Simulation summary

crystal  space group  system  theory  distance between the Cu-Cu neighbours that the load stretches most (at 17.5% shear strain) [Å]
cubic Cu  Fm-3m  (110)[001] shear loading, all other σ$_{ij}$ = 0  r2SCAN  2.721